First-principles data

Calculations on the reaction TiBr4 → TiBr3* + Br* on bare Ru(0001) surface (lateral cell area: 1.01 nm²) with r2SCAN+rVV10 (remark: this method missed its lab check on barriers; a higher saddle may lie on the way; other bonds change too; the adsorbed molecule has a nearly broken bond) yield an activation energy from the adsorbed state of 0.11 eV.

With HSE06-D3(BJ)//r2SCAN+rVV10, we obtain for the reaction O-H* + GaMe3 → O-GaMe2* + CH4 (first ligand exchange) on α-cristobalite SiO2(101) with 4.9 single Si-OH groups per nm² (1.63 nm² slab cell) (remark: r2SCAN+rVV10 missed its lab check on barriers) an activation barrier relative to the adsorbed state of 0.78 eV, a saddle-point energy relative to the separated reactants of -0.05 eV, a reverse activation energy from the adsorbed products of 1.58 eV and an effective energy barrier including the desorption step (largest climb from any state to any later state) of 0.78 eV.

With HSE06-D3(BJ)//r2SCAN+rVV10, we obtain for the etch step (*N)2SiF2 + CH2F2(g) → (*N)SiF3 + *N(CH2F) (CH2F2 breaking the Si-N back bond; once the site has reacted with 1 HF; the site also has a dative bond to *NH2) on β-Si3N4(0001) with 6.0 NH2 and 6.0 NH per nm² (1.50 nm² cell) (remark: r2SCAN+rVV10 missed its lab check on barriers) an activation barrier relative to the adsorbed state of 3.17 eV, a transition-state energy vs. reactants at infinite separation of 2.82 eV and an activation barrier in the reverse direction of 2.77 eV.

With rev-vdW-DF2//r2SCAN+rVV10, we obtain for the reaction SiH3Me → SiH2Me* + H* (SiH3Me = methylsilane) on dimerized Ge(100)-(2×1) surface saturated with one H atom per dimer atom (lateral cell area: 1.28 nm²) (remark: r2SCAN+rVV10 missed its lab check on barriers) an activation energy from the adsorbed state of 1.64 eV and an E_TS − E(separated reactants) of 1.40 eV.

With RPBE//r2SCAN+rVV10, we obtain for the reaction SiH3(g) + H* → SiH4(g) (abstraction by a radical) at a surface Si atom at a step's edge on H-passivated Si(001)-(2×1) with nonrebonded SB step edges (4.73 nm² slab cell) (remark: r2SCAN+rVV10 missed its lab check on barriers; a barrierless path may exist; the surface has already gained unpaired spins) an activation barrier relative to the adsorbed state of 0.19 eV and an effective energy barrier including the desorption step (largest climb from any state to any later state) of 0.20 eV.

With rev-vdW-DF2//r2SCAN+rVV10, we obtain for the reaction ZrCp(NMe2)3 → Zr(C5H5)(NMe2)2* + NMe2* (ZrCp(NMe2)3 = (cyclopentadienyl)tris(dimethylamido)zirconium) on bare W(110) surface (lateral cell area: 1.13 nm²) (remark: r2SCAN+rVV10 missed its lab check on barriers; crowded by its periodic images; the adsorbed molecule has a nearly broken bond) an activation energy from the adsorbed state of 0.99 eV.

With rev-vdW-DF2//r2SCAN+rVV10, we obtain for the reaction Cl* + H* → HCl(g) (recombinative desorption) at neighbouring atoms of two dimers in one row (Si-Cl and Ge-H) on H/Si(001)-(2×1), H-covered everywhere but the reaction site (2.36 nm² slab cell) (remark: r2SCAN+rVV10 missed its lab check on barriers; a lower path may exist; a spin crossing wasn't calculated; no saddle was found) a reaction barrier of 2.74 eV.

With optB88-vdW//r2SCAN+rVV10, we obtain for the reaction C3H7Cl2Si* → C3H7* + Cl2Si* at a full inhibitor layer of trichloro(propyl)silane (bound by Si(nPr)Cl3 → SiC3H7Cl2* + Cl*; 2.0 per nm²) on bare Cu(111) surface (lateral cell area: 1.48 nm²) (remark: r2SCAN+rVV10 missed its lab check on layers' densities and losses; an unconfirmed saddle) an activation energy barrier of 1.53 eV.